[r2SCAN] Ti₂HfMoC₄ (space group C2/m, No. 12): enthalpy of formation = -0.8 eV atom⁻¹
[rev-vdW-DF2] ZrAg₂In (space group Fm3̄m, No. 225) (remark: doubtful: it includes the strain energy of another functional's geometry): enthalpy of formation = -0.1 eV atom⁻¹
[r2SCAN+D3(BJ)-ATM] TaSn2SSe5 (space group Cm), sheet, 1 layer: enthalpy of formation = -0.5 eV atom⁻¹
[PBEsol] CuIn₄AlSe₈ (space group P4̄2m, No. 111): enthalpy of formation = -0.5 eV atom⁻¹
[r2SCAN+D3(BJ)] HfSn₂S₂Te₂Se₂ (space group Cm, No. 8) (remark: doubtful: it includes the strain energy of another functional's geometry): enthalpy of formation = -0.7 eV atom⁻¹
[HSE06] Y₆RhZn₅ (space group Cmmm, No. 65) (remark: doubtful: it includes the strain energy of another functional's geometry): enthalpy of formation = -0.5 eV atom⁻¹
[rVV10] Ta₅Te₂ (space group I4/mmm, No. 139): enthalpy of formation = -0.1 eV atom⁻¹
[HSE06] Sb₂OS₂ (space group Cmc2₁, No. 36): enthalpy of formation = -0.5 eV atom⁻¹
[PBEsol] ordered Rb₀.₅Li₀.₅Br (space group P4/nmm, No. 129): enthalpy of formation = -1.8 eV atom⁻¹
[PBEsol] MoNi₂ (space group P6/mmm, No. 191): enthalpy of formation = -0.1 eV atom⁻¹
[SevenNet-l3i5 (machine-learned potential)] CuFeSb (space group R3m, No. 160): enthalpy of formation = 0.1 eV atom⁻¹
[PET-OMAD-S (machine-learned potential)] Au₃In₄Sb₂ (space group Immm, No. 71): enthalpy of formation = -0.2 eV atom⁻¹
[HSE06] Ti4GaAlN2 (space group P-6m2) (remark: doubtful: it includes the strain energy of another functional's geometry): enthalpy of formation = -1.3 eV atom⁻¹
[HSE06] CrRh (space group P4/mmm, No. 123) (remark: doubtful: it includes the strain energy of another functional's geometry): enthalpy of formation = 0.5 eV atom⁻¹
[WC] Mo5Ag2 (space group I4/mmm) (remark: doubtful: it includes the strain energy of another functional's geometry): enthalpy of formation = 0.3 eV atom⁻¹
[r2SCAN+D3(BJ)] HfNbSeSTe₂ (space group P1, No. 1): enthalpy of formation = -1.0 eV atom⁻¹
[r2SCAN] Cs2Po5 (space group C2/m): enthalpy of formation = -0.6 eV atom⁻¹
[r2SCAN+SOC] Hf₂AlB₆ (space group P6/mmm, No. 191) (remark: doubtful: it includes the strain energy of another functional's geometry): enthalpy of formation = -0.7 eV atom⁻¹
[r2SCAN] ScMnSi (space group Pnma, No. 62): enthalpy of formation = -0.7 eV atom⁻¹
[r2SCAN] TiNiCo6 (space group Fm-3m) (remark: doubtful): enthalpy of formation = -0.1 eV atom⁻¹
[HSE06] FePt4Ni4 (space group I4/mmm) (remark: doubtful: it includes the strain energy of another functional's geometry): enthalpy of formation = -0.4 eV atom⁻¹
[PBEsol] K₂CdGeSe₃S (space group Cm, No. 8): enthalpy of formation = -0.8 eV atom⁻¹
[SevenNet-0 (machine-learned potential)] In7Sn5 (space group Pmm2) (remark: doubtful: it relaxed to a cell whose proportions differ from the given one's by over 8%): enthalpy of formation = 0.0 eV atom⁻¹
[LDA] Ti2CoAl (space group R3m) (remark: doubtful: it includes the strain energy of another functional's geometry): enthalpy of formation = -0.1 eV atom⁻¹
[PET-OMat-S (machine-learned potential)] LaVNiP₂ (space group I4̄m2, No. 119): enthalpy of formation = -1.0 eV atom⁻¹
[r2SCAN+rVV10] ThNAt (space group P4/nmm, No. 129) (remark: doubtful: it includes the strain energy of another functional's geometry): enthalpy of formation = -2.1 eV atom⁻¹
[PET-OMat-S (machine-learned potential)] Ta₅Nb₂Ni₆ (space group R3̄m, No. 166): enthalpy of formation = -0.3 eV atom⁻¹
[HSE06] BaSr2Zr2PbO9 (space group P3m1): enthalpy of formation = -2.9 eV atom⁻¹
[PET-OMat-S (machine-learned potential)] V₆Ni₃Pt (space group Amm2, No. 38): enthalpy of formation = -0.2 eV atom⁻¹
[r2SCAN+SOC] Ir4CuAlGa2 (space group Amm2) (remark: doubtful: it includes the strain energy of another functional's geometry): enthalpy of formation = -0.5 eV atom⁻¹
[r2SCAN+SOC] Ca₂Pt₃InAl₄ (space group P4̄m2, No. 115) (remark: doubtful: it includes the strain energy of another functional's geometry): enthalpy of formation = -0.9 eV atom⁻¹
[PBEsol] IrNiGe2 (space group Pmc21): enthalpy of formation = -0.4 eV atom⁻¹